Calculated properties

Within PBEsol, the (100) facet of Ir₃Co [No. 44] (film thickness 4.0 Å) is found to have an avg. NN distance rNN of 2.450 Å, a slab thickness d between the centres of the outermost atoms of 2.507 Å and a shortest interatomic contact of 2.274 Å.